DFT results

Q: What does PBEsol give for face-centered cubic Li?
A: The max. Γ phonon freq. (computed cell) is 351.4 1/cm and the ν<sub>H</sub> is 0.319.
In experiments on Li (cubic, Im-3m), the Poisson's ratio is 0.3734 (298 K).